Computed values

formula & symmetry & case & method & remark & result \\
\hline
trigonal PbClI & P3m1 & freestanding sheet, 2-layer slab & vdW-DF-cx & doubtful & VBM depth below vacuum 6.2 eV \\
trigonal PbSr5Te6 & P-31m & - & N12 & - & bulk modulus 34 GPa \\
rhombohedral Bi2Se2Te & R3m & freestanding sheet, 2-layer slab & HISS & doubtful & electron affinity (EA) 4.4 eV \\
layered NbLiO2 & - & Ru on the Li site, 1/8 substitution & DFT-r2SCAN & - & substitution energy 7.4 eV \\
orthorhombic Mo2WTaSe8 & Imm2 & - & r2SCAN+D3(BJ) & - & lattice parameter along the a axis 3.341 Å; cell parameter along the b axis 25.86 Å; unit cell dimension c 5.787 Å \\
tetragonal Al4Ni2CoFeIr4Zr4 & I-42m & - & GAM & doubtful & energy of mixing ΔE_mix (reference states: Zr2Ir2CoNiAl2 and Zr2Ir2FeNiAl2, both in space group P-4m2) -1.498 meV/atom \\
tetragonal SnAgY2 & P4/mmm & - & DFT-HSE06 & - & bulk modulus 67 GPa \\
orthorhombic CrSCl & Pmmn & - & HSE12 & - & total magnetic moment per atom 1.0 μB per atom \\
monoclinic Sn3Ru8FeSc6 & Cm & small pair separation & DFT-r2SCAN & - & N(E) within ~0.4 eV of EF 0.581 states/eV per atom; electron spin polarization in an energy window around EF -7.27 %; total magnetization of the cell 4.873 μB; maximum spin magnetic moment on a single atom 2.853 μB \\
B1 KBr & - & (001)-oriented surface, 16.4 Å slab & DFT-PBEsol & - & optical absorption of the free-standing film at λ = 589 nm 0.000 %; optical absorption of the free-standing film at λ = 193 nm 14.39 % \\
Ba2YbB2O6Cl & P21/m & - & DFT-PBEsol & - & N(E) within ~0.4 eV of EF 1.373 states/eV per atom \\
Ti2La2O7 & - & (110) thin film, slab thickness of about 12 Å, surface indexed in the ordered cell & DFT-PBEsol & - & computed energy band gap 4.0 eV \\
Rh4ZnGe2 & P4/mmm & Li substituting for Zn, 1 in 4 & DFT-HSE06 & - & substitution energy -0.3 eV \\
tetragonal CuNi2W & P4/mmm & (110)-oriented surface, 7.5 Å slab & DFT-HSE06 & doubtful: it includes the strain energy of another functional's geometry & surface energy 2.5 J m⁻² \\
Ti6C2N & P42/mnm & (101) surface, 8.7 Å film & DFT-PBEsol & - & N(E) within ~0.2 eV of EF 0.752 states/eV per atom \\
Hf4MoPd & P4/mmm & Ta substituting for Hf (next to 9 Hf, 1 Mo and 4 Pd), 1 in 16 & r2SCAN+SOC & - & N(E) within ~0.4 eV of EF 1.085 states/eV per atom \\